Calculations on Ru_Al in YAG (Y3Al5O12) (Wyckoff 16a site, 6-fold coordinated by O, mean neighbour distance 1.92 Å) with r²SCAN (remark: the spin is unsure) yield a μ_Ru in the PAW sphere at defect charge state q = 0 of 0.86 μ_B.